Calculated properties

* Rb2SnO3 (space group Cmcm, no. 63): an optimally tuned hybrid (PBE-based, with a spin-orbit correction) excess of the minimum direct energy gap over E_g as predicted by the optimally tuned hybrid 0.00 eV
* Cd2GeSe4 (space group I-4, no. 82): an optimally tuned hybrid (PBE-based, with a spin-orbit correction) excess of the minimum direct energy gap over E_g as predicted by the optimally tuned hybrid 0.00 eV
* CsCl-type TlI: an optimally tuned hybrid (PBE-based, with a spin-orbit correction) excess of the minimum direct energy gap over E_g as predicted by the optimally tuned hybrid 0.96 eV
* tetragonal CsPb2Br5: an optimally tuned hybrid (PBE-based, with a spin-orbit correction) excess of the minimum direct energy gap over E_g as predicted by the optimally tuned hybrid 0.22 eV
* Hg3Ga4Se9 (space group C2): an optimally tuned hybrid (PBE-based, with a spin-orbit correction) excess of the minimum direct energy gap over E_g as predicted by the optimally tuned hybrid 0.00 eV
* K5Th2F13 (space group Cmc2_1, no. 36): an optimally tuned hybrid (PBE-based, with a spin-orbit correction) excess of the minimum direct energy gap over E_g as predicted by the optimally tuned hybrid 0.03 eV
* Ba2ThP2S (space group P-3m1, no. 164): an optimally tuned hybrid (PBE-based, with a spin-orbit correction) excess of the minimum direct energy gap over E_g as predicted by the optimally tuned hybrid 0.17 eV
* BiCl3 (space group P2_1/c, no. 14): an optimally tuned hybrid (PBE-based, with a spin-orbit correction) excess of the minimum direct energy gap over E_g as predicted by the optimally tuned hybrid 0.20 eV
* Rb2TiO3 (space group Cmce, no. 64): an optimally tuned hybrid (PBE-based, with a spin-orbit correction) excess of the minimum direct energy gap over E_g as predicted by the optimally tuned hybrid 0.02 eV